r²SCAN+D3(BJ) predicts that ordered Cs<sub>0.5</sub>Rb<sub>0.5</sub>LaO<sub>2</sub> (P-6m2) (+3% biaxial strain in (0001), no Poisson relaxation) (remark: without LO-TO splitting) has a top optical phonon of 411 cm⁻¹.
GGA-PBEsol gives Al<sub>8</sub>CoFeMn<sub>2</sub> (I4/mmm) a net moment of 0.2 μB per atom.
Measurements on CdSe (F-43m) find a band gap of 1.7 eV (sphalerite, 300 K, direct). mBJ predicts that zincblende cadmium selenide (F-43m) has a calculated band gap of 1.9 eV.
r²SCAN+SOC gives RhV<sub>2</sub>C (R3m) a density of states within about 0.2 eV of the Fermi level of 0.673 states/eV per atom and a mean Fermi velocity of 2.841 10⁵ m/s.